First-principles data

CsNpTe2 (P63/mmc) by r2SCAN+rVV10 → saturation magnetization 0.28 T
Cs2KCu2Br6 (C2/m, monoclinic) by r2SCAN+U+rVV10 → saturation magnetization 0.030 T, spin polarization of the density of states at the Fermi level -100 %
MgTi4S8 (R-3m, rhombohedral) by DFT-r2SCAN → saturation magnetization 0.042 T, spin polarization of the density of states at the Fermi level 5 %
Ca2Eu2P2O (I4/mmm, tetragonal) by DFT-r2SCAN → saturation magnetization 1.03 T, spin polarization of the density of states at the Fermi level 97 %
Y5S4 (R-3m, rhombohedral) by DFT-r2SCAN → saturation magnetization 0.047 T, spin polarization of the density of states at the Fermi level 6 %
Fe2CoPdN (P4/mmm) by DFT-r2SCAN → saturation magnetization 1.61 T, spin polarization of the density of states at the Fermi level -74 %
Ti3Pd2Zn (P4mm, tetragonal) by DFT-r2SCAN → saturation magnetization 0.13 T, spin polarization of the density of states at the Fermi level 9 %
K2HgPaI6 (R3, rhombohedral) by r2SCAN+rVV10 → saturation magnetization 0.024 T